Simulation summary

[scalar-relativistic r2SCAN] single gas-phase pair of neutral Sr and In atoms, most stable electronic state found within the spin-unrestricted approach: total spin squared ⟨S²⟩ at an interatomic distance of 0.7 Å = 3.77, total spin squared ⟨S²⟩ at an interatomic distance of 0.8 Å = 0.77, total spin squared ⟨S²⟩ at an interatomic distance of 0.9 Å = 0.76, total spin squared ⟨S²⟩ at an interatomic distance of 1 Å = 0.76, total spin squared ⟨S²⟩ at an interatomic distance of 1.1 Å = 0.76, total spin squared ⟨S²⟩ at an interatomic distance of 1.2 Å = 0.76
[PBEsol ΔSCF on r2SCAN+rVV10 geometries] bare (010) surface of NiSi (space group Pnma, b < a and b < c), Cl atom (in Cl3OW; bonded to W) of reacted WOCl4 (split into Cl3OW (on Ni and Si) and Cl (on Si)), areal coverage of 0.89 per square nanometer (remark: not checked against measurements; the thin slab distorts; the surface is metastable, as it has a lower form; other products may be lower): ΔBE(Cl 2p3/2) vs. Cl bonded to W in WOCl₄(g) (adsorbate-free surface work function Φ added) = -2.75 eV
[ωB97M-V//r2SCAN+rVV10] non-crystalline Al₂O₃ with 7.2 surface OH groups per square nanometer, reaction O-H* + MoO2Cl2 → O-MoO2Cl* + HCl at a full inhibitor layer of hexamethyldisilazane (bound by SiMe3(NHSiMe3) + H* → SiC3H9* + SiC3H11N; 2.7 per nm²), 1.11 nm² supercell (remark: not checked against measurements; one patch of a glass that a learned potential made; the slab has a lower form): energy of the separated products relative to the separated reactants = 0.23 eV
[LAK on r2SCAN geometries] reduced-density amorphous InGaZnO₄ (ρ = 5.24 g cm⁻³), O atom (bonded to 1 Ga and 2 Zn at 1.82 to 2.07 Å), defect-free quenched configuration #6 (remark: such values missed their lab check; a learned potential made the glass): electric quadrupole coupling constant C_Q of the O-17 nucleus = 4.12 MHz